formula  space group  theory  calculated bandgap [eV]
Y4S3  R-3m  r2SCAN+rVV10  0.00
Br₃ClTh  C2/m  HSE06  4.22